Q: What does r2SCAN, for the best-conducting or the mean polarisation give for SrSb2SeF in P21/m (remark: above a zero of ε1 at 0.20 eV that is too damped to count)?
A: The energy of the lowest-lying plasmon mode for the most conducting or the mean polarization is 14.76 eV.